Simulation summary

Crystal & System & Theory & Remark & Result \\
\hline
substitutional Mn on Sc sites at the Al$_3$Sc(111)/TaN(0001) interface (WC-type TaN, Ta-terminated) & substituting for Sc 3.6 Å from the interface plane, one solute atom per 0.87 nm², matched at 1:4 surface cells, rotated by 0°, TaN strained by -1.6% and -1.6% & r2SCAN & not checked against measurements; an idealized interface, with no sites tried inside the TaN & segregation energy E$_{seg}$ (zero: solute substituting in bulk Al$_3$Sc, negative: bound) 0.01 eV \\
Mn on a grain-boundary Al site in L12 Al$_3$Sc (Σ11 symmetric tilt, plane (113), axis [1-10]) & solute coverage of one atom per 1.11 nm² & PBEsol & not checked against measurements & energy change on moving the solute from a substitutional site in bulk Al$_3$Sc to the most stable segregation site 0.06 eV \\